According to MACE-MPA-0+D3(BJ) (machine-learned potential), monoclinic ScBiSe2Cl2 (No. 8) has a shear modulus (Hill average) of 13.43 GPa, a Young's modulus (Hill average) of 34.47 GPa, a highest zone-centre vibration of the computed cell of 295.5 cm⁻¹, an energy of mixing from BiSeCl and ScSeCl in the P63mc structure of -15.79 meV/atom and a Poisson's ratio (Hill average) of 0.283. According to PET-OMAD-S (machine-learned potential), monoclinic MgCdZn2TeSe3 (No. 8) has a shear modulus (Hill average) of 19.21 GPa, a Young's modulus (Hill average) of 51.20 GPa, a highest zone-centre vibration of the computed cell of 290.5 cm⁻¹, an energy of mixing from MgCdZn2Te4 and MgCdZn2Se4 in the I-42m structure of 10.17 meV/atom, a Poisson's ratio (Hill average) of 0.333 and a longitudinal speed of sound in a polycrystal of 3.903 km/s. At the MACE-MPA-0 (machine-learned potential) level, CaCuAl6 (P4/mmm) shows a shear modulus (Hill average) of 37.52 GPa, a Young's modulus (Hill average) of 95.44 GPa, an elastic constant C11 of 113.9 GPa, an elastic constant C12 of 35.86 GPa, an elastic constant C13 of 51.99 GPa and an elastic constant C33 of 123.8 GPa. At the SevenNet-l3i5 (machine-learned potential) level, orthorhombic AlNbO4 (aluminum niobate) (No. 30) shows a shear modulus (Hill average) of 69.67 GPa, a Young's modulus (Hill average) of 185.6 GPa, a Poisson's ratio (Hill average) of 0.332, a longitudinal speed of sound in a polycrystal of 7.566 km/s, a transverse speed of sound in a polycrystal of 3.792 km/s and an elastic Debye temperature of 578.2 K. According to SevenNet-l3i5 (machine-learned potential), rhombohedral SrCd2As2O8 (No. 148) has a shear modulus (Hill average) of 12.96 GPa, a Young's modulus (Hill average) of 36.50 GPa, an elastic constant C11 of 124.3 GPa, an elastic constant C12 of 84.09 GPa, an elastic constant C13 of 53.17 GPa and an elastic constant C33 of 56.60 GPa. According to PET-OMAD-S (machine-learned potential), hexagonal Ti2In (No. 194) has a shear modulus (Hill average) of 47.54 GPa, a Young's modulus (Hill average) of 123.9 GPa, an elastic constant C11 of 178.3 GPa, an elastic constant C12 of 111.9 GPa, an elastic constant C13 of 35.13 GPa and an elastic constant C33 of 226.1 GPa. According to EAM (force field), tetragonal NiAu4Cu (No. 123) has a shear modulus (Hill average) of 36.07 GPa, a Young's modulus (Hill average) of 100.2 GPa, an elastic constant C11 of 208.2 GPa, an elastic constant C12 of 112.7 GPa, an elastic constant C13 of 139.3 GPa and an elastic constant C33 of 158.1 GPa. According to PET-OMat-S (machine-learned potential), tetragonal Ca2EuZn2Ga (No. 139) has a shear modulus (Hill average) of 22.91 GPa, a Young's modulus (Hill average) of 56.05 GPa, a highest zone-centre vibration of the computed cell of 179.7 cm⁻¹, an energy of mixing from Ca3Zn2Ga and Eu3Zn2Ga in the P4/mmm structure of -2.045 meV/atom, a Poisson's ratio (Hill average) of 0.223 and a longitudinal speed of sound in a polycrystal of 3.698 km/s. According to MACE-MPA-0 (machine-learned potential), orthorhombic Mg2Zn3S2Te3 (No. 44) has a shear modulus (Hill average) of 18.53 GPa, a Young's modulus (Hill average) of 48.38 GPa, a highest zone-centre vibration of the computed cell of 304.0 cm⁻¹, a Poisson's ratio (Hill average) of 0.306, a longitudinal speed of sound in a polycrystal of 3.966 km/s and a transverse speed of sound in a polycrystal of 2.099 km/s. At the PET-MAD-S 1.6 (machine-learned potential) level, cubic SrYIr4 (No. 216) shows a shear modulus (Hill average) of 54.94 GPa, a Young's modulus (Hill average) of 148.6 GPa, an elastic constant C11 of 222.6 GPa, an elastic constant C12 of 140.0 GPa, an elastic constant C44 of 66.50 GPa and a Poisson's ratio (Hill average) of 0.352. At the MACE-MPA-0 (machine-learned potential) level, orthorhombic Sr2CuSi (No. 38) shows a shear modulus (Hill average) of 18.19 GPa, a Young's modulus (Hill average) of 45.82 GPa, a Poisson's ratio (Hill average) of 0.259, a longitudinal speed of sound in a polycrystal of 3.817 km/s, a transverse speed of sound in a polycrystal of 2.176 km/s and an elastic Debye temperature of 234.8 K. According to PET-OMat-S (machine-learned potential), triclinic MgZnCd3Te5 (No. 1) has a shear modulus (Hill average) of 14.52 GPa, a Young's modulus (Hill average) of 38.42 GPa, a highest zone-centre vibration of the computed cell of 237.7 cm⁻¹, an energy of mixing from MgZn4Te5 and MgCd4Te5 in the I-4 structure of 1.465 meV/atom, a Poisson's ratio (Hill average) of 0.323 and a longitudinal speed of sound in a polycrystal of 3.290 km/s. According to PET-OMat-S (machine-learned potential), tetragonal Y4FeRuNi2 (No. 139) has a shear modulus (Hill average) of 35.10 GPa, a Young's modulus (Hill average) of 90.62 GPa, a highest zone-centre vibration of the computed cell of 190.2 cm⁻¹, an energy of mixing from Y2RuNi and Y2FeNi in the P4/mmm structure of 8.091 meV/atom, a Poisson's ratio (Hill average) of 0.291 and a longitudinal speed of sound in a polycrystal of 4.184 km/s. At the DFT (LDA) level, trigonal CsIrS2 (No. 164) shows a shear modulus (Hill average) of 46.05 GPa, a Young's modulus (Hill average) of 118.0 GPa, an elastic constant C11 of 169.8 GPa, an elastic constant C12 of 63.86 GPa and an elastic constant C13 of 49.14 GPa. According to SevenNet-l3i5 (machine-learned potential), tetragonal AgZnAsSe4 (No. 82) has a shear modulus (Hill average) of 11.08 GPa, a Young's modulus (Hill average) of 28.81 GPa, an elastic constant C11 of 35.42 GPa, an elastic constant C12 of 20.28 GPa, an elastic constant C13 of 18.20 GPa and an elastic constant C33 of 32.30 GPa. At the DFT-PBEsol level, MgAgCl3 (R-3) shows a shear modulus (Hill average) of 7.24 GPa, a Young's modulus (Hill average) of 20.59 GPa, an elastic constant C11 of 68.59 GPa, an elastic constant C12 of 41.24 GPa and an elastic constant C13 of 34.08 GPa. According to PET-MAD-S 1.6 (machine-learned potential), rhombohedral In2PbCl6 (No. 146) has a shear modulus (Hill average) of 3.74 GPa, a Young's modulus (Hill average) of 10.16 GPa, an elastic constant C11 of 14.51 GPa, an elastic constant C12 of 9.29 GPa, an elastic constant C13 of 10.09 GPa and an elastic constant C33 of 20.34 GPa. At the PET-OMAD-S (machine-learned potential) level, tetragonal TiIr2Cu (No. 123) shows a shear modulus (Hill average) of 117.2 GPa, a Young's modulus (Hill average) of 302.1 GPa, an elastic constant C11 of 367.4 GPa, an elastic constant C12 of 168.2 GPa, an elastic constant C13 of 184.0 GPa and an elastic constant C33 of 340.4 GPa. According to PET-OMat-S (machine-learned potential), V6ZnSb (Pm-3) has a shear modulus (Hill average) of 15.72 GPa, a Young's modulus (Hill average) of 45.55 GPa, an elastic constant C11 of 188.2 GPa, an elastic constant C12 of 127.4 GPa, an elastic constant C44 of 9.78 GPa and a Poisson's ratio (Hill average) of 0.449. At the PET-OMat-S (machine-learned potential) level, tetragonal Hf2VMoGa2 (No. 115) shows a shear modulus (Hill average) of 51.85 GPa, a Young's modulus (Hill average) of 139.3 GPa, an elastic constant C11 of 176.3 GPa, an elastic constant C12 of 162.1 GPa, an elastic constant C13 of 94.14 GPa and an elastic constant C33 of 278.7 GPa. According to PET-OMat-S (machine-learned potential), orthorhombic Mn3FeCo2Ni2 (No. 21) has a shear modulus (Hill average) of 102.2 GPa, a Young's modulus (Hill average) of 258.6 GPa, a highest zone-centre vibration of the computed cell of 274.8 cm⁻¹, an energy of mixing from Mn2CoNi and Fe2CoNi in the I-4m2 structure of 11.49 meV/atom, a Poisson's ratio (Hill average) of 0.265 and a longitudinal speed of sound in a polycrystal of 6.123 km/s. According to MACE-MPA-0 (machine-learned potential), Ni2CuAl3 (P-3m1) has a shear modulus (Hill average) of 57.19 GPa, a Young's modulus (Hill average) of 153.1 GPa, an elastic constant C11 of 270.2 GPa, an elastic constant C12 of 116.2 GPa, an elastic constant C13 of 87.81 GPa and an elastic constant C33 of 299.7 GPa. According to PET-OMAD-S (machine-learned potential), Be3CdZn3Se7 (R3m) has a shear modulus (Hill average) of 28.07 GPa, a Young's modulus (Hill average) of 73.61 GPa, an elastic constant C11 of 105.5 GPa, an elastic constant C12 of 42.03 GPa, an elastic constant C13 of 39.17 GPa and an elastic constant C33 of 135.4 GPa. At the DFT-PBEsol level, trigonal PbAl2Si2O8 (No. 147) shows a shear modulus (Hill average) of 39.70 GPa, a Young's modulus (Hill average) of 105.1 GPa, an elastic constant C11 of 176.2 GPa, an elastic constant C12 of 83.25 GPa and an elastic constant C13 of 63.01 GPa.